r2SCAN+U predicts that cesium nickel palladium fluoride (CsNiPdF₆) in C2 has a shortest Ni–F bond length of 1.96 Å, a shortest Pd–F bond length of 1.97 Å and a shortest Cs–F bond length of 2.94 Å.

r2SCAN+U gives Li2MgMn3O8 in P4332 a shortest Mn–O bond length of 1.88 Å, a shortest Li–O bond length of 1.94 Å and a shortest Mg–O bond length of 2.07 Å.

r²SCAN predicts that tetragonal LaC2 in I4/mmm has a smallest carbon–carbon separation d_min of 1.29 Å and a shortest La–C bond length of 2.64 Å.

r²SCAN gives CsNaAu₂ intermetallic in Pnma a smallest gold–gold separation d_min of 2.85 Å, a shortest Na–Au bond length of 2.99 Å and a shortest Cs–Au bond length of 3.58 Å.

r²SCAN predicts that europium aluminum germanide (Eu₃Al₂Ge₄) in C2/m has a shortest Al–Ge bond length of 2.51 Å, a smallest germanium–germanium separation d_min of 2.60 Å and a shortest Eu–Ge bond length of 3.02 Å.

r²SCAN gives CaCoSi2 in Cmcm a shortest Co–Si bond length of 2.31 Å and a shortest Ca–Co bond length of 2.89 Å.

r²SCAN predicts that copper iron rhodium sulfide (CuFe₂Rh₃S₈) in R3m has a shortest Cu–S bond length of 2.25 Å, a shortest Fe–S bond length of 2.27 Å and a shortest Rh–S bond length of 2.36 Å.

r²SCAN gives copper gallium sulfide (CuGa₂S₄) in P4̄2m a shortest Ga–S bond length of 2.28 Å and a shortest Cu–S bond length of 2.29 Å.

r²SCAN gives platinum tin antimonide (Pt₄SnSb₃) in Pmm2 a smallest platinum–platinum separation d_min of 2.75 Å, a shortest Pt–Sb bond length of 2.75 Å and a shortest Pt–Sn bond length of 2.77 Å.

r²SCAN predicts that Cd₂O₆SbY in R3 has a shortest Sb–O bond length of 1.99 Å, a shortest Cd–O bond length of 2.21 Å and a shortest Y–O bond length of 2.21 Å.

r²SCAN predicts that ScZr₃Ir₄ intermetallic in Pmmm has a shortest Zr–Ir bond length of 2.82 Å and a shortest Sc–Ir bond length of 2.84 Å.

r²SCAN predicts that YZn3 in Cmcm has a smallest zinc–zinc separation d_min of 2.65 Å and a shortest Y–Zn bond length of 2.97 Å.

r²SCAN gives AgCuVO4 in I-4 a shortest V–O bond length of 1.72 Å, a shortest Cu–O bond length of 1.92 Å and a shortest Ag–O bond length of 2.35 Å.

r²SCAN gives MgZn₃Ga₂ intermetallic in Immm a shortest Zn–Ga bond length of 2.49 Å, a smallest zinc–zinc separation d_min of 2.50 Å and a shortest Mg–Zn bond length of 2.88 Å.

r²SCAN gives NiPdAl₂ intermetallic in P4/mmm a shortest Ni–Al bond length of 2.50 Å and a shortest Pd–Al bond length of 2.64 Å.

r²SCAN gives NaNb₂O₈P in P2₁2₁2₁ a shortest P–O bond length of 1.53 Å, a shortest Nb–O bond length of 1.81 Å and a shortest Na–O bond length of 2.35 Å.

r²SCAN gives Cr3Pd13 in Amm2 a shortest Cr–Pd bond length of 2.69 Å and a smallest palladium–palladium separation d_min of 2.70 Å.

r2SCAN+rVV10 predicts that Ba₆PdPt₂ intermetallic in P3̄1m has a shortest Ba–Pt bond length of 3.11 Å and a shortest Ba–Pd bond length of 3.15 Å.

r²SCAN gives YSc₂Cu₃ intermetallic in P4/mmm a shortest Sc–Cu bond length of 2.77 Å and a shortest Y–Cu bond length of 3.02 Å.

r²SCAN gives YAuSe2 in Pc a shortest Au–Se bond length of 2.50 Å and a shortest Y–Se bond length of 2.90 Å.

r²SCAN predicts that CaMg₃In₉ intermetallic in C2/m has a shortest Mg–In bond length of 2.98 Å, a smallest indium–indium separation d_min of 3.07 Å and a shortest Ca–In bond length of 3.59 Å.

r²SCAN gives Fe7Pt6 in R-3m a smallest iron–iron separation d_min of 2.40 Å, a smallest platinum–platinum separation d_min of 2.54 Å and a shortest Fe–Pt bond length of 2.64 Å.

r²SCAN predicts that Rh₃PdGa₄ intermetallic in Pmmm has a shortest Rh–Ga bond length of 2.58 Å and a shortest Pd–Ga bond length of 2.62 Å.

r2SCAN+rVV10 gives iron vanadium selenide (Fe₂VSe₄) in C2/m a shortest Fe–Se bond length of 2.45 Å and a shortest V–Se bond length of 2.57 Å.